Q: What does GGA-PBEsol give for the band of the O-H stretch of OH bonded to Si (one mode per cell) at the reacting site after the step O-HfI3* + H2S → O-HfI2(SH)* + HI (earlier: HfI4 binds at O-H and loses I as HI) on hydroxylated (101) face of α-cristobalite SiO2 with 4.9 OH nm⁻² present as single silanols (in-plane cell area of 1.6 nm²) (remark: not checked against measurements; the product may have lower forms; rough, from few k-points)?
A: The infrared intensity per cell, sum of the two in-plane polarizations is 440 km/mol.

Task: estimate the r2SCAN+rVV10 result for the ligand transfer F* + Ga(NMe2)3 → NMe2* + GaF(NMe2)2, which hands NMe2 to the added Al atom (originally bonded to 5 F) on α-AlF3(01-12) plus one AlF3 unit (surface area of 1.92 nm² per cell) (remark: not checked against measurements; the product has a lower form).
Answer: reaction energy ΔE = E(separated products) − E(separated reactants) 0.75 eV and energy change on desorption of the gaseous product 3.03 eV

Task: estimate the LDA result for Hf0.5Zr0.5O2:(Sr,W) in the polar Pca2₁ phase, on 3.12% and 3.12% of cation sites respectively (fully relaxed, one Hf15Zr15SrWO64 SQS, uniform switching through the tetragonal P4_2/nmc structure) (remark: not checked against measurements).
Answer: end-point energy difference of the switching path (final minus initial) at fixed dopant arrangement -5.1 meV per formula unit and ½ΔP on switching, c-axis component 55.8 μC/cm²

Q: What does r2SCAN on HSE06 geometries give for substitutional Ag on the Zn site complexed with substitutional S on the O site (Ag_Zn–S_O) in B4 zinc oxide (charge 0, spin 1/2, about C3v symmetry, nucleus: Zn with 4 O at 1.97 to 2.02 Å, 4.69 Å from the atom with the most spin) (remark: the isotropic part lacks core polarization)?
A: The isotropic part of the zinc-67 hyperfine coupling is 3.61 MHz and the ⁶⁷Zn dipolar hyperfine coupling T (A∥ = a_iso + 2T) is 0.62 MHz.

Task: estimate the ωB97X-D3(BJ) result for the metathesis reaction Al(C2H5)2F + Zn(C2H5)2 → Al(C2H5)3 + Zn(C2H5)F in the gas phase.
Answer: r(Al–C) for the bond formed in the first product 1.96 Å, Al-C Mayer BO (bond formed, product 1) 1.03, partial atomic charge (Hirshfeld) on Al in product 1 0.57 e, r_Zn–F (new bond in product 2) 1.76 Å, Mayer bond order of the new Zn-F bond in the second product 0.79 and Hirshfeld charge at the Zn center of the second product 0.56 e

Task: estimate the HISS result for N_O+F near the a-SiO2/a-InGaZnO4 interface (model 2) (a-InGaZnO4 side of interface 1, d = 3.5 Å) (remark: one site in one model; one charge is only metastable; the glass itself may hold the carrier; includes a wider rearrangement of the stack; an unsure charge correction; the same calculation in HSE06 missed its lab check).
Answer: ε(+4/+3) − E_VBM, a-InGaZnO4 3.71 eV

Task: estimate the LAK ΔSCF on r2SCAN geometries result for an O atom (neighbours In at 2.12 Å (which has 5 O), In at 2.13 Å (5 O), Zn at 2.21 Å (5 O), In at 2.36 Å (6 O); 2.03 Å from the defect) at an O vacancy holding one H (charge +1; as H on metal; the missing O was bonded to 4 In; nearest metals In at 2.0 Å, In at 2.3 Å, In at 2.5 Å, In at 2.9 Å and Zn at 3.4 Å) in amorphous indium-zinc oxide (5:1 In:Zn) (remark: not checked against measurements; a learned potential made the glass; without the cell's charged background, about 0.2 eV higher per unit of positive charge).
Answer: XPS chemical shift ΔE_b of the O 1s level relative to its mean in the defect-free film -0.14 eV

Task: estimate the DD-r2SCAN result for a vacancy of Ge next to interstitial H in zinc-blende SiGe [F-43m] (an ordered alloy, net spin 1 μB at charge 0 and 0 μB at charge -1) (remark: the same atoms are lower as another defect; the spin is unsure; a lower electronic state was found; the carrier changes its orbital on the way; from an extrapolated curve; such barriers missed their lab check, and real ones can be far lower).
Answer: classical electron capture barrier at charge 0 from the configuration coordinate diagram 0.07 eV, Marcus barrier for conduction-band electron capture by the 0 charge state 0.06 eV and Marcus barrier height for hole trapping at the defect with charge -1 0.02 eV

Task: estimate the HSE06-D3(BJ)//r2SCAN+rVV10 result for the reaction Cu* + PF3(g) → Cu(PF3)* at a top Cu atom (originally bonded to 4 Cl) on (001) CuCl2 (surface area of 1.67 nm² per cell) (remark: not checked against measurements; a lower magnetic state may exist; a state may be metastable).
Answer: reaction energy of ligand uptake 0.52 eV

Task: estimate the LAK on r2SCAN geometries result for an H atom (of a hydroxyl; nearest O at 0.977 and 2.00 Å; its O has Ga at 1.89 Å (which has 4 O), Zn at 2.10 Å (5 O), Zn at 2.21 Å (4 O)) at interstitial H (charge +1; as a hydroxyl; nearest metals Zn at 2.3 Å, Ga at 2.5 Å, Ga at 2.6 Å, Zn at 2.7 Å and Ga at 3.1 Å) in a-InGaZnO (In:Ga:Zn = 1:3:6) (remark: such values missed their lab check, which had only other elements; a learned potential made the glass).
Answer: ²H QCC (C_Q) 0.260 MHz and asymmetry η_Q of the quadrupole coupling tensor 0.01

Q: What does RPBE on rescaled r2SCAN geometries give for a free-standing 0.7 nm thick (0001) film of Ti [P63/mmc] (3 atomic layers, 300 K, current along [11-20]) (remark: not checked against measurements; functionals differ widely on its moments)?
A: The conductance per unit width in the ballistic limit is 9.48 G₀/nm, the area-normalized ballistic conductance is 1.04 ×10¹⁵ S/m², the ratio of ballistic conductance per cross-sectional area to that of the bulk is 1.68, the conductivity relative to bulk at the same constant relaxation time is 1.43 and the percentage of ballistic conductance carried by majority-spin electrons is 52 %.

Q: What does HSE06 give for substitutional Ta on the Ga site (Ta_Ga) in gallium aluminum phosphide (GaAl3P4) [P-43m] (alloy with an ordered atomic arrangement)?
A: The ZPL position for hole capture by a center of charge 0 is 1.24 eV, the lattice reorganization energy λ (h⁺ capture, initial q = 0) is 0.15 eV, the mean phonon energy E_ph for capture of a hole by the 0 charge state is 47 meV, the Huang–Rhys factor (lower bound) for hole capture in the 0 charge state is 3.2, the classical barrier height E_b for nonradiative h⁺ capture at q = 0 is 2.02 eV and the peak photon energy emitted if hole capture by the 0 charge state is radiative is 1.09 eV.

Q: What does HISS + one-dimensional multiphonon theory with HSE06 coupling give for substitutional Sn on the Ga site complexed with a vacant In site (Sn_Ga–Va_In) in IGZO (InGaZnO4) [P2/m] (ordered cation arrangement, at the In site with 6 O nearest neighbours, mean distance 2.19 Å, net magnetization 2 μB in charge state +2 and 1 μB in charge state +1) (remark: the same atoms are lower as another defect; other routes probably dominate; such values missed their lab check badly, and real capture can be far faster)?
A: The electron-capture cross section of the +2 charge state at 300 K, direct multiphonon process is 4.2e-19 cm².

Task: estimate the rev-vdW-DF2//r2SCAN+rVV10 result for the hydroxylated bixbyite Y2O3(111) surface bearing 3.1 bridging OH/nm², after 2.1 OH/nm² were substituted by Br (surface area of 1.94 nm² per cell).
Answer: vacuum level offset between the modified and unmodified surfaces (modified minus unmodified), referenced to the bulk-like region of the slab 1.36 eV

Task: estimate the harmonic transition-state theory on optB88-vdW//rev-vdW-DF2 result for the reaction Ru(Me-amd)2(CO)2* + O* → Ru(CH3NC(CH3)NCH2)(Me-amd)(CO)2* + OH* on Ru(10-15) precovered with 5.9 O per nm² (1.69 nm² cell, Me-amd: N,N'-dimethylacetamidinate) (remark: the same calculation in rev-vdW-DF2 missed its lab check on clean surfaces' barriers; the layer rearranges into a higher form than its reference, and a lower one may exist; the search may have missed a lower arrangement of the layer; may be too fast, as any rise to the separated fragments isn't counted).
Answer: common logarithm of the rate constant of the forward reaction in s⁻¹ per site, at 200 °C and unit coverages -3.9, common logarithm of the rate constant of the forward reaction in s⁻¹ per site, at 300 °C and unit coverages -0.9 and common logarithm of the rate constant of the forward reaction in s⁻¹ per site, at 400 °C and unit coverages 1.2

Task: estimate the G0W0@ωB97X-D3(BJ)//ωB97X-D3(BJ) result for gaseous In(OAc)2 (name: bis(acetato)indium) (remark: not checked against measurements).
Answer: negative of the energy of occupied level 19 relative to vacuum, counted from the highest, degenerate levels grouped 24.8 eV, negative of the energy of occupied level 20 relative to vacuum, counted from the highest, degenerate levels grouped 30.2 eV and negative of the energy of occupied level 21 relative to vacuum, counted from the highest, degenerate levels grouped 33.2 eV